| crystal | symmetry | case | theory | remark | result |
|---|---|---|---|---|---|
| FeCo$_2$Ga$_4$ | I4/mmm | neutral Co vacancy defect, supercell of 28 atoms | r²SCAN | doubtful | density of states within about 0.4 eV of the Fermi level 0.336 states/eV per atom; spin polarisation near the Fermi level 38.07 %; net spin moment of the cell 0.234 μB; largest spin moment on one atom 2.129 μB |
| Au2AgInSb | P3m1 | - | MS-PBEl | - | density of states within about 0.2 eV of the Fermi level 0.358 states/eV per atom |
| (11$\bar{2}$0)-oriented Ta$_2$CN surface | P$\bar{6}$m2 | slab thickness = 6.0 Å | r²SCAN | - | surface energy 2.95 J/m2 |
| InAsP2Se6 | P21 | - | PBEsol | - | hole mass (harmonic mean over directions) 0.412 m_e |